First-principles data

## amorphous InGaZnO₄ (a-InGaZnO₄), In atom (neighbours O at 2.18, 2.20, 2.22, 2.22, 2.25 and 2.32 Å; nearest metal Zn at 3.06 Å; 3.92 Å from the defect) at an O vacancy (charge +1; the missing O was bonded to 2 In and 2 Zn; nearest metals In at 2.1 Å, Zn at 2.4 Å, In at 2.4 Å, Zn at 2.8 Å and Zn at 3.8 Å)
HSE06 on r2SCAN geometries results
remark: a learned potential made the glass; it may ionize in a larger cell; this form is never the stable one in HSE06
s-orbital spin population in the atom's PAW sphere: 0.015 electrons
l = 1 projected spin population in the atom's PAW augmentation sphere: 0.003 electrons
d component of the site-projected spin magnetisation (PAW sphere): 0.001 electrons

## a-SiO₂ slab with 4.1 surface OH per nm², reaction O-H* + Mo(C6H6)2 → O-Mo(C6H6)(C6H6·H)* at a full inhibitor layer of (dimethylamino)trimethylsilane (bound by SiMe3(NMe2) + H* → SiC3H9* + C2H7N; 2.8 per nm²), in-plane cell area 1.45 nm²
optB88-vdW//r2SCAN+rVV10 results
remark: not checked against measurements; a spectator ligand has slipped on or left its metal; one patch of a glass that a learned potential made; the slab has a lower form
barrier height measured from the adsorbed state: 3.38 eV

## gas-phase dissociative ionization e⁻ + BMe2(AsH3) → BMe(AsH3) + CH3⁺ + 2 e⁻
B2GP-PLYP-D3(BJ)//ωB97X-D3(BJ) results
remark: not checked against measurements; a ground state's spin is unsure; the neutral has a lower form
thermochemical onset at 0 K: 13.40 eV

## hydroxylated monoclinic HfO2(001), with 7.6 bridging OH per nm², band of the O-H stretch of hydrogen-bonded OH bonded to two Hf (the higher in wavenumber of 2 such; one mode per cell) at the reacting site after the step O-H* + SiMe3(NMe2) → O-SiMe3* + HNMe2, 1.1 nm² cell
r2SCAN+rVV10 results
remark: not checked against measurements; the product may have lower forms
infrared intensity I⊥ (per cell, field perpendicular to the surface plane): 1.7 km/mol

## Si(111), with one H on each top Si atom, etch step (*Si)3SiCl + Cl2(g) → (*Si)2SiCl2 + *SiCl (Cl2 breaking the Si-Si back bond), 1.15 nm² cell
HSE06-D3(BJ)//r2SCAN+rVV10 with a ωB97M-V cluster correction results
remark: not checked against measurements
energy of adsorption before the reaction step (negative if bound): -0.24 eV

## bare Mo(110), MoCl5 adsorbed on a full inhibitor layer of acetone (bound by acetone → C3H5O* + ½ H2; 4.6 per nm²), less one molecule per cell,, 1.54 nm² cell
rev-vdW-DF2//r2SCAN+rVV10 results
remark: not checked against measurements; the inhibitors move aside, over an unknown barrier
molecular ΔE_ads (negative for binding): -4.26 eV

## O-precovered Ru(0001) (0.25 ML, hcp sites, 2×2), N atom (bonded to 2 C and Mo, and to Ru of the surface; one of 2 alike) of intact adsorbed Mo(NMe2)4, 0.99 nm⁻² coverage
r2SCAN+rVV10 results
remark: partly dissociated, with a bond stretched by over 18%
nitrogen–carbon bond length: 1.47 Å
nitrogen–molybdenum bond length: 2.35 Å
adsorbate–substrate bond distance d(N–Ru): 2.24 Å
perpendicular height above the outermost heavy atom of the adsorbate-free substrate: 1.1 Å